DFT results

At the r2SCAN+rVV10 level, the reaction O-InMe2* → O-In(CH2)* + CH4 (hydrogen transfer between ligands; following O-H* + InMe3 → O-InMe2* + CH4; the grafted In is bonded to one O and one OH of the surface) on OH-terminated α-cristobalite SiO2(101), 4.9 single SiOH/nm² (1.63 nm² cell) (remark: other bonds change too) shows a ZPE contribution to the reaction energy, taken to the separated products of 0.01 eV.
At the r2SCAN+rVV10 level, the reaction N-H* + N-Ti(NMe2)3* → (N)2Ti(NMe2)2* + HNMe2 (later ligand exchange; following N-H* + Ti(NMe2)4 → N-Ti(NMe2)3* + HNMe2; the grafted Ti is bonded to one NH of the surface) on (0001) surface of β-Si3N4 covered with NH2 (6.0 nm⁻²) and NH (6.0 nm⁻²) (1.50 nm² cell) (remark: may be largely strain) shows a ZPVE correction to the reaction energy to the separated products of -0.04 eV.